PBE predicts that CsCl-type iron rhodium (110) (film thickness 8.5 Å) (remark: doubtful) has an average DOS within approximately ±0.2 eV of the Fermi level of 0.773 states/eV per atom.
HSE06 gives a neutral Si-on-Ge antisite (site 2 of 5) in SnSi4Ge5 (Imm2) (30-atom cell) a calculated max. energy gap near EF of 0.690 eV and a calculated HOMO-LUMO gap of 0.690 eV.
LDA gives a sulfur-on-oxygen substitution (SO) (site 3 of 6) in MgCdZn4O6 (magnesium cadmium zinc oxide) (P3m1, No. 156) (1 out of 18) a substitution energy E_sub of 2.5 eV.
PW91 predicts that α-cristobalite silica (001) (film thickness 7.0 Å) has a CBM depth below vacuum of 4.5 eV. In experiments on SiO2 (amorphous), the electron affinity is 0.9 eV (300 K, approximate).
r2SCAN predicts that Ta2Nb3VN6 (P3) has an average volume per atom of 11 Å^3/atom.
PBE gives a tin-on-aluminum substitution (SnAl) (site 1 of 4) in Ta-Al compound Ta3Al5 (Pmmm, No. 47) (dopant: Sn, 5%) an average DOS within approximately ±0.4 eV of the Fermi level of 0.504 states/eV per atom.
MACE-MPA-0 (machine-learned potential) predicts that neutral germanium on the tellurium site (GeTe) (3-fold site) in ordered Sn0.25Ge0.75Se0.5Te0.5 (R3m, No. 160) (32-atom cell, μi = μi(pure element)) (remark: doubtful: it includes the strain energy of another functional's geometry) has an E_f of 1.1 eV.
PBE gives the (110) facet of VNiSi (vanadium nickel silicide) (F-43m, No. 216) (film thickness 3.9 Å) a surface energy γ of 2.0 J/m².